compound	symmetry	functional	atomic volume [Å^3/atom]
Ca₂NbO₄	Pbam, orthorhombic	HSE06	12.8